Simulation summary

Calculations on the (110) facet of Ga<sub>3</sub>PdSc<sub>4</sub> (P4/mmm, tetragonal) (d<sub>slab</sub> = 11.7 Å) with hybrid DFT (HSE06) yield a calculated energy band gap of 0.00 eV.